| formula | system | method | remark | thermochemical threshold energy at 0 K [eV] |
|---|---|---|---|---|
| gas-phase dissociative ionization e⁻ + GeH3(OMe) → GeH3 + OCH3⁺ (rearranged) + 2 e⁻ | - | CCSD(T)//ωB97X-D3(BJ) | not checked against measurements | 10.92 |
| electron-impact ion-pair formation from gas-phase (CF3)2CHOH giving rearranged CF3CH(O)CF3⁺ and H⁻ | parent molecule: hexafluoroisopropanol | r2SCAN-D4//ωB97X-D3(BJ) | not checked against measurements | 11.94 |
| the gas-phase ion-pair formation e⁻ + GeOI → GeI⁺ + O⁻ + e⁻ | - | CCSD(T)//ωB97X-D3(BJ) | not checked against measurements | 10.00 |
| gas-phase dissociative electron attachment e⁻ + TaMe2 → TaMe⁻ + CH3 | - | B2GP-PLYP-D3(BJ)//ωB97X-D3(BJ) | not checked against measurements; spin-contaminated | 2.57 |
| gas-phase ion-pair formation e⁻ + BCl(OEt) → BCl⁻ + OEt⁺ (rearranged) + e⁻ | - | PBE0-D3(BJ)//ωB97X-D3(BJ) | not checked against measurements | 10.55 |
| electron-impact fragmentation of MoH(CO) gas into the cation Mo(CO)⁺ and the atomic anion H⁻ | - | B2GP-PLYP-D3(BJ)//ωB97X-D3(BJ) | not checked against measurements | 8.52 |
| gas-phase dissociative ionization e⁻ + InH2Me → InHMe + H⁺ + 2 e⁻ | - | CCSD(T)//ωB97X-D3(BJ) | not checked against measurements | 16.64 |
| the gas-phase dissociative ionization e⁻ + 4-NCC6H4NH2 → C7H5N2 (SMILES N#Cc1ccc([NH])cc1) + H⁺ + 2 e⁻ | parent molecule: 4-aminobenzonitrile | B2GP-PLYP-D3(BJ)//ωB97X-D3(BJ) | this method's mean absolute error is over its lab check's limit; spin-contaminated | 17.70 |
| electron-impact fragmentation of CHF2CHF2 gas into the cation CHF2CHF⁺ and the atomic anion F⁻ | parent molecule: 1,1,2,2-tetrafluoroethane | r2SCAN-D4//ωB97X-D3(BJ) | not checked against measurements | 11.03 |
| the gas-phase dissociative electron attachment e⁻ + GaH2(OH) → GaH(OH)⁻ + H | - | PBE0-D3(BJ)//ωB97X-D3(BJ) | not checked against measurements | 1.87 |
| the gas-phase dissociative ionization e⁻ + CH2FCH=CH2 → CH2FCCH2 + H⁺ + 2 e⁻ | parent molecule: 3-fluoropropene | B2GP-PLYP-D3(BJ)//ωB97X-D3(BJ) | this method's mean absolute error is over its lab check's limit | 18.16 |
| gas-phase dissociative ionization e⁻ + BH2(NEt2) → BH(NEt2)⁺ + H + 2 e⁻ | - | B2GP-PLYP-D3(BJ)//ωB97X-D3(BJ) | not checked against measurements | 10.45 |
| gas-phase dissociative electron attachment e⁻ + GaMe(dmae) → Ga(dmae) + CH3⁻ | dmae: 2-dimethylaminoethoxo | B2GP-PLYP-D3(BJ)//ωB97X-D3(BJ) | not checked against measurements | 1.09 |
| ReS2 + S⁻ channel of DEA to gaseous ReS3 | - | B2GP-PLYP-D3(BJ)//ωB97X-D3(BJ) | not checked against measurements; spin-contaminated | 3.25 |
| the gas-phase dissociative ionization e⁻ + Fe(OH) → Fe⁺ + OH + 2 e⁻ | - | PBE0-D3(BJ)//ωB97X-D3(BJ) | not checked against measurements; a ground state's spin is unsure | 11.17 |
| H⁺ fragment ion production via e⁻ + ZrH3Cl → ZrH2Cl + H⁺ + 2e⁻ in the gas phase | - | B2GP-PLYP-D3(BJ)//ωB97X-D3(BJ) | not checked against measurements; a structure keeps a stray imaginary mode | 16.54 |
| the gas-phase dissociative electron attachment e⁻ + Ta(NtBu)(NEt2)2 → Ta(NEt2)2 + NtBu⁻ | - | r2SCAN-D4//ωB97X-D3(BJ) | not checked against measurements | 5.59 |
| gas-phase dissociative electron attachment e⁻ + FeCp(SiH3)(CO)2 → FeCp(CO)2 + SiH3⁻ | - | B2GP-PLYP-D3(BJ)//ωB97X-D3(BJ) | not checked against measurements; the double hybrid and the other functionals disagree; spin-contaminated | 2.19 |
| the gas-phase dissociative ionization e⁻ + HfF2Cl → HfFCl⁺ + F + 2 e⁻ | - | PBE0-D3(BJ)//ωB97X-D3(BJ) | not checked against measurements | 14.22 |
| gas-phase DEA reaction VOCl + e⁻ → VO⁻ + Cl | - | CCSD(T)//ωB97X-D3(BJ) | not checked against measurements; some of this molecule's thresholds have a large triples correction; spin-contaminated | 3.25 |
| gas-phase ion-pair formation e⁻ + WO2H(OiPr) → W(O)H(OiPr)⁺ + O⁻ + e⁻ | - | PBE0-D3(BJ)//ωB97X-D3(BJ) | not checked against measurements | 13.47 |
| the gas-phase dissociative ionization e⁻ + Si2HCl5 → Si(SiCl3)Cl2⁺ + H + 2 e⁻ | parent molecule: pentachlorodisilane | r2SCAN-D4//ωB97X-D3(BJ) | not checked against measurements | 11.17 |
| the gas-phase dissociative ionization e⁻ + InH2 → InH⁺ + H + 2 e⁻ | - | CCSD(T)//ωB97X-D3(BJ) | not checked against measurements | 9.40 |
| electron-impact fragmentation of SiFClBrI gas into the cation SiFClI⁺ and the atomic anion Br⁻ | - | r2SCAN-D4//ωB97X-D3(BJ) | not checked against measurements | 8.43 |